DFT results

| crystal | symmetry | case | functional | result | lab value |
|---|---|---|---|---|---|
| Be4Se3S | P-43m, No. 215 | - | LDA | volume per atom 16 Å3/atom | - |
| w-boron nitride | P63mc, No. 186 | ε_biax = +3% in the (0001) plane, all other strains zero | PBE | static k value 7 | unstrained BN (phase not stated): static permittivity = 7.1 |
| Nb2Se5 | I4/mmm | at 6 GPa | PBEsol | calculated VBM–CBM gap 0.0 eV | - |
| WTiV2O8 | P2/m, No. 10 | +3% [001] uniaxial strain, lateral dimensions fixed | PBE | N(E) within ~0.4 eV of EF 0.460 states/eV per atom; spin polarization around the Fermi energy 79.42 %; maximum site-projected spin moment 1.422 μ_B; strain-induced change in total energy 7.512 meV atom⁻¹; axial stress under uniaxial loading (tensile positive) 7.949 GPa | - |
| Ba2LaCu2NbO8 | P4/mmm, No. 123 | - | r2SCAN | E_f -2.6 eV atom⁻¹ | - |
| CoZnTi2O6 | P1 | - | PBE+U | lattice parameter a 5.105 Å; unit-cell parameter b 5.120 Å; unit-cell parameter c 5.531 Å | - |
| Li4SiGeO6 | Cm, No. 8 | -2.4% [001] uniaxial strain | PBEsol | lattice parameter a 5.465 Å; unit-cell parameter b 9.567 Å; unit-cell parameter c 4.645 Å; ρ_calc 3.070 g/cc; average distance from each atom to its closest neighbor 1.757 Å; shortest Si–neighbor distance in the first coordination shell 1.608 Å | - |
| Pt3Pd2Ni3Si4 | Pm, No. 6 | +1% [001] uniaxial strain | PBE | calculated VBM–CBM gap 0.0 eV | - |
| TaNbC | P3m1 | +1.5% uniaxial strain along [0001] | PBE | mean strain normal to the load axis -0.320 % | - |
| MgZnSe2 | R-3m, No. 166 | +2% [0001] uniaxial strain, lateral dimensions fixed | PET-OMat-S (machine-learned potential) | min. optical phonon freq. at Γ (imag. as negative) 32.00 1/cm | - |
| NbCr4MoC6 | P-6m2 | on the lattice of NbW4MoC6 | PBEsol | N(E) within ~0.4 eV of EF 0.518 states/eV per atom | - |
| Ba2GaFeO4F2 | I4/mmm | on the lattice of Ba2ScGaO4F2 | r2SCAN | net magnetic moment μ 0.5 μ_B/atom | - |